DFT results

When TiTeSe₂ (Pm) (+3.6% uniaxial strain along [100]) is calculated with rev-vdW-DF2, the uniaxial stress σ (positive in tension) is 3.136 GPa.

When ordered In₀.₄Ga₀.₆P (Imm2) (-0.8% biaxial strain in the (100) plane) is calculated with DFT-PBEsol, the m_e* is 0.09 m0.